DFT results

A C atom (in C2H5Al; bonded to 3 H and C) of reacted AlEt3 (split into C2H5Al (on Pd) and 2 × C2H5 (on Pd)) on clean Pd(111) surface (coverage 0.95 per nm²) was studied in r2SCAN ΔSCF on r2SCAN+rVV10 geometries (remark: not checked against measurements; other products may be lower), where its initial-state part of the C 1s shift (relative to C bonded to 3 H and C in gaseous AlEt3, after adding the adsorbate-free surface's work function) equals 1.12 eV.
Within ωB97M-V//ωB97X-D3(BJ), the encounter complex in the gas-phase silyl-transfer reaction between MoBr<sub>4</sub> and Si<sub>2</sub>Cl<sub>6</sub> yielding Mo(SiCl<sub>3</sub>)Br<sub>3</sub> and SiBrCl<sub>3</sub> (triplet) (remark: not checked against measurements) is found to have an enthalpy minus the summed enthalpies of the isolated reactants, all at 298 K of -14.9 kJ/mol.
Within r2SCAN+rVV10, one Kr atom in GeSe<sub>2</sub> in non-crystalline form (at one cell's lowest site, centred 3.33 Å from the nearest atom of the undisturbed glass, closest contact Kr to Se 3.52 Å) (remark: not checked against measurements; a learned potential made the glass) is found to have a gas insertion energy E<sub>ins</sub> (w.r.t. the free gas, negative for binding) of -0.16 eV and a change in zero-point energy on dissolution of 0.01 eV.
Within PBEsol, a single Co atom adsorbed on a pseudomorphic Nb bilayer on Mo(110) (remark: not checked against measurements; functionals disagree on its spin; the added element's arrangement is assumed) is found to have a hopping diffusion barrier E<sub>hop</sub> along the lowest-barrier direction of 0.427 eV.
gaseous Ti2(dmae)4(C2H4O2)2 in the saturated vapor over solid Ti2(dmae)4(C2H4O2)2 (C2H4O2 has SMILES [O-]CC[O-]) (molecular crystal, space group P-1, 1 formula unit per primitive cell) was studied in r2SCAN+rVV10//rev-vdW-DF2 (remark: the same calculation in rev-vdW-DF2 missed its lab check on differences between like compounds; melting and decomposition are ignored), where its amount fraction at the temperature at which the equilibrium vapour pressure is 1 Torr equals 0.015.
Within rev-vdW-DF2, the reaction Co(iPr-dad)2* → Co(CH3CH(CH3)NCHCNCH(CH3)CH3)(iPr-dad)* + H* on Si-terminated CoSi2(111) precovered with 2.0 N(CH3)2 per nm² (1.49 nm² cell, iPr-dad: 1,4-diisopropyl-1,4-diazabutadiene) (remark: the barrier may be too high, as the path starts above the reactants' lowest state) is found to have a d<sub>TS</sub>(C-H), breaking bond of 1.34 angstrom, a magnitude of the TS imaginary frequency with the slab atoms held fixed of 536 1/cm, a net atomic Bader charges summed over the adsorbate in the transition state of -0.46 e and a zero-point vibrational energy correction to the forward reaction barrier of -0.16 eV.
Within RPBE//rev-vdW-DF2, the dissociation of adsorbed CH<sub>3</sub>OH to adsorbed CH<sub>3</sub> and OH on the Rh(111) surface with PF<sub>3</sub> preadsorbed at a coverage of 3.0 nm⁻² (1.01 nm² cell) (remark: not checked against measurements) is found to have a reaction energy E<sub>rxn</sub>, non-interacting separate adsorbates of 0.33 eV.
Within rev-vdW-DF2, the band of the symmetric Hf-N stretch of N bonded to two C and Hf (mixed with the rock of CH3 bonded to N; symmetric N-C stretch of CH3 bonded to N; one mode per cell) at the reacting site after the step Mg-O-H* + Hf(NMe2)4 → Mg-O-Hf(NMe2)3* + HNMe2 (earlier: MgCp2 binds at O-H and loses Cp as CpH, then H2O replaces the grafted group's Cp with OH, releasing CpH) on α-cristobalite SiO<sub>2</sub>(101) with a single-silanol density of 4.9 nm⁻² (1.6 nm² cell) (remark: not checked against measurements; the product may have lower forms) is found to have a per-cell infrared absorption intensity for light polarized normal to the surface of 10 km/mol.